| Crystal | Space group | Functional | Optical dielectric constant (real part, 633 nm) | Optical dielectric constant (imaginary part, 633 nm) |
|---|---|---|---|---|
| ScCuAuZn | No. 216 | r2SCAN meta-GGA | -9.9 | 6.7 |
| Sc₃SiN₂ | No. 194 | r2SCAN meta-GGA | -2.0 | 12 |